Simulation summary

1. gas-phase dissociative electron attachment e⁻ + BCl2(OSiMe3) → BCl2 + OSiMe3⁻: ωB97M-V//ωB97X-D3(BJ) (remark: not checked against measurements) thermochemical threshold energy at 0 K 3.68 eV
2. Si-alloyed polar Pca2₁ HfO2 with Si on 6.25% of cation sites, (111) thin film, 0% epitaxial strain, one Hf30Si2O64 SQS supercell, lowest unconstrained path found for ferroelectric switching of 32 f.u.: HSE06 on r2SCAN+rVV10 geometries calculated band gap (at the transition state) 5.98 eV
3. reaction SiN* → N* + Si* on Ru/Si-terminated CsCl-type RuSi(110): harmonic transition-state theory on rev-vdW-DF2 (remark: this method missed its lab check on barriers; the saddle has no imaginary mode on a rigid slab) log10 of the forward rate constant in s⁻¹ (200 °C) 0.1, log10 of the forward rate constant in s⁻¹ (300 °C) 2.3, log10 of the forward rate constant in s⁻¹ (400 °C) 3.9, log10 of the backward rate constant in s⁻¹ (300 °C, per site at unit coverages) 8.2
4. amorphous InGaZnO4 of low density (5.24 g/cm³), In atom (bonded to 4 O and 1 H; to 5 O without the defect; 1.90 Å from the defect) at an O vacancy holding one H (charge +1; as H on metal; the missing O was bonded to 1 In, 1 Ga and 1 Zn; nearest metals In at 2.1 Å, Zn at 2.4 Å, Ga at 3.3 Å, In at 3.5 Å and Zn at 3.7 Å): HSE06 on r2SCAN geometries (remark: such values missed their lab check, which had only other elements; a learned potential made the glass; includes a lasting rearrangement of the glass; the sign means little, as η is near 1) quadrupole coupling C_Q of ¹¹⁵In -213 MHz
5. N dangling bond (backed by three Ga) with O in place of the N near the interface of Si3N4 on the polar faces of GaN, 1.0 Å deep in GaN, interface 2, N-face (000-1) GaN/Si3N4: HISS (remark: one site in one model; shallow levels aren't counted) stable charge across the gap of GaN 0.00 e
6. gas-phase reaction CH3CH2OH + cyclo[CH2SiH2CH2SiH2] → CH3CH2OSiH2CH2SiH2CH3, second reactant: a molecular model of a carbosilane ring of two Si; surface modeled: a low-k organosilicate: ωB97M-V//ωB97X-D3(BJ) (remark: not checked against measurements) activation enthalpy at 298 K (from separated reactants, singlet path) 105.4 kJ/mol
7. Si(001)-(2×1) with all other surface sites capped by H, reaction H* + Br* → HBr(g) (recombinative desorption) at neighbouring atoms of two dimers in one row (Si-H and Ge-Br), A = 2.36 nm² per surface cell: RPBE//r2SCAN+rVV10 (remark: not checked against measurements) reaction energy (to the separated products) 2.41 eV
8. the gas-phase dissociation AlMe2(SMe)⁺ → AlMe2⁺ + SMe: ωB97M-V//ωB97X-D3(BJ) (remark: not checked against measurements) dissociation energy at 0 K 1.44 eV
9. hexagonal C (space group P63/mmc), graphite-type, tensile axis ∥ [2-1-10], all other σij = 0: r2SCAN+rVV10 (remark: not checked against measurements) engineering tensile strain at the peak stress 30 %
10. AlCl3 adsorbed on hydroxylated tetragonal SrTiO3(001), SrO-ended, with 3.3 OH that bridge two Sr and 3.3 lattice OH per nm², coverage 0.83 per nm², intact: r2SCAN+rVV10 (remark: not checked against measurements; the real surface's reconstruction is left out; counts from the monomer, though the vapour can be largely dimers; the surface is metastable, as it has a lower form) adsorption energy (negative if bound) -4.32 eV
11. tetragonal W2N (space group I41/amd), neutral V_W: PBEsol on r2SCAN geometries (remark: not checked against measurements; may be off by 1 eV or more, as the host rearranges round the W vacancy; the host's order may not be its lowest; two searches gave different forms of the vacancy; the vacancy reconstructs) formation energy (against bulk W) -2.11 eV
12. the asymmetric 50.1° grain boundary (2 -3 0)/(-2 8 -7) (Σ39) in fcc Ir: RPBE (remark: not checked against measurements) grain boundary energy 1.72 J/m²